r2SCAN + spin-orbit coupling run on manganese iron nickel nitride (Mn₂FeNiN) [P4/mmm] finished: Mn orbital magnetic moment (spin quantization axis along c) = 0.004 Bohr magnetons, Fe orbital magnetic moment (spin quantization axis along c) = 0.051 Bohr magnetons, orbital magnetic moment of manganese with spins along the a axis = 0.012 Bohr magnetons, orbital magnetic moment of iron with spins along the a axis = 0.041 Bohr magnetons
r2SCAN + spin-orbit coupling run on gadolinium gallium oxide (GdGaO₃) [R3̄c] finished: Gd orbital magnetic moment (spin quantization axis along c) = 0.014 Bohr magnetons, orbital magnetic moment of gadolinium with spins along the a axis = 0.014 Bohr magnetons
r2SCAN + spin-orbit coupling run on Hf₂CrAl intermetallic [P4/mmm] finished: Hf orbital magnetic moment (spin quantization axis along c) = -0.017 Bohr magnetons, Al orbital magnetic moment (spin quantization axis along c) = -0.002 Bohr magnetons, orbital magnetic moment of hafnium with spins along the a axis = -0.019 Bohr magnetons, orbital magnetic moment of aluminum with spins along the a axis = 0.002 Bohr magnetons
r2SCAN + spin-orbit coupling run on Ni₈Pt₂Cu intermetallic [C2/m] finished: platinum orbital moment m_orb for the [0.57 0 1] spin direction = 0.084 Bohr magnetons, copper orbital moment m_orb for the [0.57 0 1] spin direction = 0.004 Bohr magnetons, platinum orbital moment m_orb for the [−0.28 0 1] spin direction = 0.102 Bohr magnetons, copper orbital moment m_orb for the [−0.28 0 1] spin direction = 0.003 Bohr magnetons
r2SCAN + spin-orbit coupling run on sodium chromium vanadium chloride (NaCrVCl₆) [P3̄1c] finished: Cr orbital magnetic moment (spin quantization axis along c) = -0.016 Bohr magnetons, orbital magnetic moment of chromium with spins along [1 1̄ 0] = -0.017 Bohr magnetons
r2SCAN + spin-orbit coupling run on VMnGa₂ intermetallic [P4/mmm] finished: Mn orbital magnetic moment (spin quantization axis along c) = 0.016 Bohr magnetons, orbital magnetic moment of manganese with spins along the a axis = 0.012 Bohr magnetons
r2SCAN + spin-orbit coupling run on Ca2Cr(PO4)2·2H2O [P-1] finished: chromium orbital moment m_orb for the [−0.06 −0.59 1] spin direction = -0.011 Bohr magnetons
r2SCAN + spin-orbit coupling run on potassium manganese phosphide (KMnP) [P4/nmm] finished: Mn orbital magnetic moment (spin quantization axis along c) = 0.007 Bohr magnetons, orbital magnetic moment of manganese with spins along the a axis = 0.007 Bohr magnetons
r2SCAN + spin-orbit coupling run on MnPd5Sb [P4/mmm] finished: Mn orbital magnetic moment (spin quantization axis along c) = 0.016 Bohr magnetons, orbital magnetic moment of manganese with spins along the a axis = 0.014 Bohr magnetons
r2SCAN + spin-orbit coupling run on Cr₂ZrCP [Cmcm] finished: chromium orbital moment m_orb for the [0 0.61 1] spin direction = 0.001 Bohr magnetons, orbital magnetic moment of chromium with spins along the a axis = -0.002 Bohr magnetons
r2SCAN + spin-orbit coupling run on rubidium barium iridium oxide (Rb₂Ba₂IrO₆) [C2/m] finished: iridium orbital moment m_orb for the [0.24 −0.01 1] spin direction = -0.035 Bohr magnetons, iridium orbital moment m_orb for the [1 −0.36 0.02] spin direction = -0.027 Bohr magnetons
r2SCAN + spin-orbit coupling run on AlMnGeO₅ [Pnnm] finished: orbital magnetic moment of manganese with spins along the a axis = -0.017 Bohr magnetons